Task: estimate the SevenNet-0 (machine-learned potential) result for InScTi2Ag2 in I4mm.
Answer: elastic Debye temperature 203.9 K

Task: estimate the PBEsol result for tetragonal Cs₃O₄Re in I4̄2m.
Answer: elastic Debye temperature 161.8 K

Task: estimate the HSE06 result for ScAlGa in Cmcm.
Answer: elastic Debye temperature 447.4 K

Q: What does PET-OMat-S (machine-learned potential) give for ScAgIn in Amm2?
A: The elastic Debye temperature is 261.6 K.

Q: What does PBEsol give for MgIn2Te4 in P-42m?
A: The elastic Debye temperature is 163.1 K.

Task: estimate the PBEsol result for trigonal Sr₃As₂ (strontium arsenide) in P3̄m1.
Answer: elastic Debye temperature 209.9 K

Task: estimate the PBEsol result for rhombohedral InOSc₂ in R3̄m.
Answer: elastic Debye temperature 467.7 K

Task: estimate the HSE12s result for trigonal BaS₆Ta₂ in P3̄1m.
Answer: elastic Debye temperature 188.9 K

Q: What does PBEsol give for tetragonal AgHfSc₂ in P4/mmm?
A: The elastic Debye temperature is 284.0 K.

Q: What does HSE06 give for orthorhombic CuIrN₂Sr₂ in Pmmm?
A: The elastic Debye temperature is 341.6 K.

Task: estimate the PBEsol result for tetragonal AuHf₂W in P4/mmm.
Answer: elastic Debye temperature 237.4 K

Task: estimate the PBEsol result for monoclinic BrH₄IK₆ in C2/m.
Answer: elastic Debye temperature 209.8 K